DFT results

## AlCu (space group R3̄m, No. 166)
LDA results
electronic density of states near the Fermi level (within about 0.2 eV): 0.325 states/eV per atom
mean Fermi velocity ⟨v_F⟩: 9.178 10⁵ m/s

## rock-salt YBi
PBEsol results
a-axis lattice constant: 6.237 Å
D_calc: 8.156 g cm⁻³
average nearest-neighbor distance ⟨d_NN⟩: 3.118 Å
average bond length from Bi to its 6 closest atoms: 3.118 Å
experiment: a = 6.256 Å (NaCl type)

## cubic K₃Bi, 0.5 GPa
PBEsol results
min. optical phonon freq. at Γ (imag. as negative): 61.94 1/cm

## W2IrCu (space group Pmm2)
r2SCAN results
formation energy from the elements: 0.02 eV per atom

## WSiC₂ (space group P3m1, No. 156)
rev-vdW-DF2 results
formation energy from the elements: 0.22 eV per atom

## InAl₂P₂Sb (space group P3m1, No. 156)
PET-OMAD-S (machine-learned potential) results
Hill shear modulus: 27.01 GPa
modulus of elasticity (Hill average): 71.06 GPa
C11: 98.16 GPa
C12: 48.04 GPa
C13: 39.10 GPa
C33: 131.7 GPa

## MgHgS2 (space group P-4m2), +1% biaxial strain in the (001) plane
PBE+D3 results
calculated E_g: 1.35 eV

## TiSiC₂ (space group P4̄m2, No. 115)
HSE06 results
calculated min. direct gap: 1.071 eV